Calculated properties

DFT (PBEsol) predicts that the neutral point defect V_N in ordered TaNSe0.25S0.75 in I4mm, No. 107 (24 atoms per supercell) has a mean outward NN displacement Δr around the defect of 0.047 Å and a maximum host-atom displacement of 0.104 Å. DFT (PBEsol) gives the neutral point defect V_Al in chalcopyrite copper aluminum selenide (32 atoms per supercell) a mean outward NN displacement Δr around the defect of -0.146 Å and a maximum host-atom displacement of 0.180 Å. DFT (PBE) predicts that the neutral point defect V_P in K4ZnP2 in R-3m, No. 166 (28 atoms per supercell) has a mean outward NN displacement Δr around the defect of -0.358 Å and a maximum host-atom displacement of 0.358 Å. DFT (PBE) gives the neutral point defect V_Pt in moncheite (platinum ditelluride) (27 atoms per supercell) a mean outward NN displacement Δr around the defect of 0.039 Å and a maximum host-atom displacement of 0.048 Å. DFT (PBE) predicts that the neutral point defect V_Sr in LiSr3SbO6 in R-3c, No. 167 (44 atoms per supercell) has a mean outward NN displacement Δr around the defect of 0.149 Å and a maximum host-atom displacement of 0.615 Å. DFT (PBEsol) predicts that the neutral point defect V_Li (site 1 of 2) in ordered LiTa0.5Nb0.5O3 in R3, No. 146 (40 atoms per supercell) has a mean outward NN displacement Δr around the defect of 0.109 Å and a maximum host-atom displacement of 0.145 Å. DFT (PBEsol) gives a neutral C vacancy (site 2 of 3) in Ta3Nb2C5 in C2/m (30-atom cell) a mean outward NN displacement Δr around the defect of 0.080 Å and a maximum host-atom displacement of 0.092 Å. DFT (PBEsol) gives a neutral Ag vacancy (next to 8 Ag, 2 In and 2 Sn) in Ag6InSn in P4/mmm (32-atom cell) a mean outward NN displacement Δr around the defect of -0.036 Å and a maximum host-atom displacement of 0.107 Å. PBE+D3(BJ) predicts that the neutral point defect V_Te in ordered Ta0.5Nb0.5SeTe in P-6m2, No. 187 (24 atoms per supercell) has a mean outward NN displacement Δr around the defect of -0.243 Å and a maximum host-atom displacement of 0.285 Å. DFT (PBEsol) predicts that a neutral Si vacancy in B20 CoSi in P213 (32-atom cell) has a mean outward NN displacement Δr around the defect of -0.018 Å and a maximum host-atom displacement of 0.083 Å. PBE+D3(BJ) gives the neutral point defect S_Sb (site 2 of 3) in InSb3S6 in Cm, No. 8 (30 atoms per supercell) a mean outward NN displacement Δr around the defect of -0.027 Å and a maximum host-atom displacement of 0.292 Å. DFT (PBEsol) gives a neutral Si-on-W antisite in tetragonal WSi2 in I4/mmm (under -3.6% of biaxial strain in the (001) plane, 27-atom cell) a mean outward NN displacement Δr around the defect of 0.017 Å and a maximum host-atom displacement of 0.022 Å. DFT (PBE) gives the neutral point defect V_Ga in ScGaAlN3 in P3m1, No. 156 (24 atoms per supercell) a mean outward NN displacement Δr around the defect of 0.098 Å and a maximum host-atom displacement of 0.119 Å. DFT (PBEsol) gives the neutral point defect V_Li in Li2SnN2 in P-3m1, No. 164 (45 atoms per supercell) a mean outward NN displacement Δr around the defect of -0.084 Å and a maximum host-atom displacement of 0.291 Å. PBE+D3(BJ) gives a neutral Mo vacancy (next to 3 S and 3 Se) in WMoS2Se2 in P3m1 (36-atom cell) a mean outward NN displacement Δr around the defect of -0.012 Å and a maximum host-atom displacement of 0.139 Å. DFT (PBEsol) predicts that the neutral point defect Si_C in 2H-carborundum (-0.75% biaxial strain in the (0001) plane, 36-atom supercell) has a mean outward NN displacement Δr around the defect of 0.256 Å and a maximum host-atom displacement of 0.279 Å. DFT (PBE) predicts that the neutral point defect V_Ni (11-fold site) in dinickel phosphide in P31m, No. 157 (27 atoms per supercell) has a mean outward NN displacement Δr around the defect of 0.006 Å and a maximum host-atom displacement of 0.070 Å. DFT (r2SCAN) gives the neutral point defect Na_La in NaLaZr2O6 in Imm2, No. 44 (40 atoms per supercell) a mean outward NN displacement Δr around the defect of 0.090 Å and a maximum host-atom displacement of 0.273 Å. DFT (PBEsol) predicts that a neutral O vacancy (next to 2 Al and 2 Co) in Co3Al2GeO8 in Imm2 (28-atom cell) has a mean outward NN displacement Δr around the defect of -0.080 Å and a maximum host-atom displacement of 0.281 Å. DFT (PBEsol) gives a neutral Lu vacancy (site 1 of 2) in Lu2NbVO8 in I-4 (24-atom cell) a mean outward NN displacement Δr around the defect of 0.130 Å and a maximum host-atom displacement of 0.257 Å. PBE+D3(BJ) gives the neutral point defect V_Se in ordered InTe0.25Se0.25S0.5 in P3m1, No. 156 (32 atoms per supercell) a mean outward NN displacement Δr around the defect of -0.258 Å and a maximum host-atom displacement of 0.262 Å. DFT (PBEsol) predicts that the neutral point defect V_O in barium metaantimonate in P-31m, No. 162 (27 atoms per supercell) has a mean outward NN displacement Δr around the defect of -0.053 Å and a maximum host-atom displacement of 0.205 Å. PBE+D3(BJ) predicts that the neutral point defect S_Se in HfSSe in P3m1, No. 156 (+1% biaxial strain in the (0001) plane, 27-atom supercell) has a mean outward NN displacement Δr around the defect of -0.022 Å and a maximum host-atom displacement of 0.023 Å. DFT (PBE) predicts that the neutral point defect Sn_Hf (site 3 of 3) in ordered HfSn0.25Ge0.25Si0.5O4 in P-4m2, No. 115 (24 atoms per supercell) has a mean outward NN displacement Δr around the defect of 0.021 Å and a maximum host-atom displacement of 0.051 Å.